Task: estimate the PET-MAD-S 1.6 (machine-learned potential) result for a neutral Ga vacancy in MoNi9Ga2 [P4/mmm] (48-atom cell, from the pure elements).
Answer: defect formation energy 3.09 eV

Task: estimate the SevenNet-0+D3(BJ) (machine-learned potential) result for a v_{F}^{0} center (3-fold site) in Cs2SbOF5 [I4mm] (36-atom supercell, elemental reference states).
Answer: defect formation energy 3.99 eV

Q: What does SOGGA give for a neutral Ru-on-Sb antisite in Mg2RuCoSb2 [C2/c] (24-atom cell, from the pure elements) (remark: doubtful: it includes the strain energy of another functional's geometry)?
A: The defect formation energy is 2.73 eV.

Task: estimate the HSE06 result for a Ge_{Al}^{0} center (next to 1 Al and 2 Ge) in Sr3Al2SnGe [Imm2] (35-atom supercell, elemental reference states) (remark: doubtful: it includes the strain energy of another functional's geometry).
Answer: defect formation energy -0.09 eV

Task: estimate the PET-OMat-S (machine-learned potential) result for a neutral Cu vacancy in RuNiCuAl3 [P3m1] (36-atom cell, from the pure elements).
Answer: defect formation energy 0.27 eV

Q: What does r2SCAN give for a v_{In}^{0} center (14-fold site) in SrAg4In8 [C2/m] (26-atom supercell, elemental reference states)?
A: The defect formation energy is 0.48 eV.

Task: estimate the r2SCAN result for a neutral Al-on-Zn antisite (next to 2 Al and 10 Zn) in Zn7Al [Fm-3m] (32-atom cell, Al-rich).
Answer: defect formation energy 0.04 eV

Task: estimate the r2SCAN result for a Ge_{Hf}^{0} center in Na2GeHfSe4 [P2/m] (32-atom supercell, elemental reference states).
Answer: defect formation energy 4.40 eV

Q: What does r2SCAN give for a v_{Cu}^{0} center (next to 4 Cu and 6 Sn) in AuCu5Sn4 [P1] (30-atom supercell, elemental reference states)?
A: The defect formation energy is 0.17 eV.

Task: estimate the r2SCAN+D3(BJ)-ATM result for a v_{Hf}^{0} center in HfTi5C3 [C2/m] (36-atom supercell, elemental reference states).
Answer: defect formation energy 5.06 eV

Q: What does r2SCAN+SOC give for a v_{Cu}^{0} center (site 2 of 2) in CaPd6Cu6 [C2/m] (26-atom supercell, elemental reference states) (remark: doubtful: it includes the strain energy of another functional's geometry)?
A: The defect formation energy is 1.26 eV.

Q: What does PBEsol give for a Cu_{Ag}^{0} center in YAgCuIn [F-43m] (32-atom supercell, elemental reference states)?
A: The defect formation energy is 0.08 eV.

Task: estimate the HSE06 result for a P_{Sb}^{0} center in Ca2Sc2Sb2P [I4/mmm] (35-atom supercell, elemental reference states) (remark: doubtful: it includes the strain energy of another functional's geometry).
Answer: defect formation energy 0.14 eV

Task: estimate the PET-OMat-S (machine-learned potential) result for a neutral Sn vacancy in Au2Cu2Sn [P4/mbm] (30-atom cell, from the pure elements).
Answer: defect formation energy 1.03 eV

Q: What does HSE06 give for a v_{Ge}^{0} center (site 4 of 4) in Ge4SSe3 [Pc] (32-atom supercell, elemental reference states) (remark: doubtful: it includes the strain energy of another functional's geometry)?
A: The defect formation energy is 1.28 eV.

Q: What does PBEsol give for a neutral Li interstitial in MgCd2Zn2O5 [I-4m2] (50-atom cell, from the pure elements)?
A: The defect formation energy is -1.41 eV.

Q: What does MS0 give for a v_{Mg}^{0} center in SrMg2WN4 [Pmn2_1] (32-atom supercell, elemental reference states) (remark: doubtful: it includes the strain energy of another functional's geometry)?
A: The defect formation energy is 5.69 eV.

Q: What does HSE06 give for a Co_{Ge}^{0} center in Y2Co3Ge [P6_3/mmc] (36-atom supercell, elemental reference states) (remark: doubtful: it includes the strain energy of another functional's geometry)?
A: The defect formation energy is -10.54 eV.

Task: estimate the PET-OMat-S+D3(BJ) (machine-learned potential) result for a v_{Mg}^{0} center (site 2 of 3) in Mg3Cd5S8 [R3m] (48-atom supercell, elemental reference states).
Answer: defect formation energy 5.65 eV

Q: What does HSE06 give for a neutral Nb vacancy in TaNb4Cu4Si4 [I4/m] (26-atom cell, from the pure elements) (remark: doubtful: it includes the strain energy of another functional's geometry)?
A: The defect formation energy is 4.09 eV.

Task: estimate the MACE-MPA-0 (machine-learned potential) result for a Si_{Sn}^{0} center in SnSi4 [I-4m2] (30-atom cell, Sn-rich growth conditions).
Answer: defect formation energy -0.47 eV

Task: estimate the MACE-MPA-0 (machine-learned potential) result for a Na_{i}^{0} center in NaTi5Se8 [C2/m] (28-atom supercell, elemental reference states).
Answer: defect formation energy -0.23 eV

Task: estimate the PET-MAD-S 1.6 (machine-learned potential) result for a v_{Zr}^{0} center (site 2 of 3) in Zr5C3N2 [R-3m] (40-atom supercell, elemental reference states).
Answer: defect formation energy 6.12 eV

Task: estimate the PBEsol result for a Mo_{Ta}^{0} center (site 1 of 3) in Ta3MoC2 [P3m1] (24-atom supercell, elemental reference states).
Answer: defect formation energy 0.89 eV